Computed values

compound  system  theory  ⁶⁹Ga quadrupole coupling constant [MHz]  EFG asymmetry parameter η  net unpaired spin inside the atomic Voronoi polyhedron [electrons]  integrated s spin density inside the atomic PAW sphere [electrons]  net p-electron spin within the atom's projector augmented-wave sphere [electrons]  integrated d spin density inside the atomic PAW sphere [electrons]
GaN  Si replacing Ga adjacent to Li replacing Ga (Si_Ga–Li_Ga), charge 0, spin 1/2, about Cs symmetry, nucleus: Ga with 4 N at 1.93 to 1.96 Å, 1.94 Å from the atom with the most spin, mean of 2 alike  hybrid DFT (HSE06)  15.3  0.30  -0.006  -0.005  -0.011  0.008